First-principles data

Compound  Space group  System  Functional  Result
ZrTa4Mo  Amm2  -3% biaxial strain in the (010) plane  DFT (r2SCAN)  distance from Ta to its farthest first-shell neighbor 3.415 angstrom; out-of-plane strain normal to (010) 3.785 %
ordered TiTaSe3.5Te0.5  Pm, no. 6  (001) biaxial strain, ε = -2%  r²SCAN+D3(BJ)  distance from Ta to its farthest first-shell neighbor 2.595 angstrom; out-of-plane strain normal to (001) 1.110 %
lutetium tantalate  Cmc2_1, no. 36  +2% strain applied along the [001] axis  DFT (r2SCAN)  distance from Ta to its farthest first-shell neighbor 2.159 angstrom; average transverse strain -0.434 %
NbTa2ZrHfC5  Imm2, no. 44  (001) biaxial strain, ε = -3%  DFT (r2SCAN)  distance from Ta to its farthest first-shell neighbor 2.241 angstrom; out-of-plane strain normal to (001) 1.774 %
TaSn2VTe7Se  Pm, no. 6  under 4 GPa  r²SCAN+D3(BJ)  distance from Ta to its farthest first-shell neighbor 2.770 angstrom; ΔV/V0 -10.10 %
silver tantalate  C2/m, no. 12  under 1.5 GPa  DFT (r2SCAN)  distance from Ta to its farthest first-shell neighbor 2.219 angstrom; ΔV/V0 -1.468 %
ordered Hf0.5Zr0.5Ta2MoC3  Pm, no. 6  (010) biaxial strain, ε = +1.5%  DFT (r2SCAN)  distance from Ta to its farthest first-shell neighbor 2.232 angstrom; out-of-plane strain normal to (010) -0.913 %
MnTa5  Cmmm, no. 65  (001) biaxial strain, ε = -4.5%  DFT (r2SCAN)  distance from Ta to its farthest first-shell neighbor 3.379 angstrom; out-of-plane strain normal to (001) 5.175 %
lithium orthotantalate  Pmn2_1, no. 31  under 5 GPa  hybrid DFT (HSE06)  distance from Ta to its farthest first-shell neighbor 2.014 angstrom; ΔV/V0 -11.38 %
beta-TaNO  P2_1/c, no. 14  under 15 GPa  hybrid DFT (HSE06)  distance from Ta to its farthest first-shell neighbor 2.132 angstrom; ΔV/V0 -4.492 %
CsGeTaS5  P-1, no. 2  -  DFT (r2SCAN)  distance from Ta to its farthest first-shell neighbor 2.599 angstrom
Hf3Ta4TiSi4  Amm2  -1% biaxial strain in the (001) plane  DFT (r2SCAN)  distance from Ta to its farthest first-shell neighbor 3.353 angstrom; out-of-plane strain normal to (001) 0.576 %
Ni6Rh3V2Ta  C2/m, no. 12  (100) biaxial strain, ε = +1.5%  DFT (r2SCAN)  distance from Ta to its farthest first-shell neighbor 2.647 angstrom; out-of-plane strain normal to (100) -1.081 %
AlTa5  Cmmm, no. 65  +2.25% strain applied along the [010] axis  DFT (r2SCAN)  distance from Ta to its farthest first-shell neighbor 3.415 angstrom; average transverse strain -0.762 %
MoTaCr2C4  Pmm2, no. 25  -0.75% strain applied along the [010] axis  DFT (r2SCAN)  distance from Ta to its farthest first-shell neighbor 2.232 angstrom; average transverse strain 0.174 %
Ta3Co5  Cmmm  at 4 GPa  DFT (r2SCAN)  distance from Ta to its farthest first-shell neighbor 2.965 angstrom; ΔV/V0 -1.543 %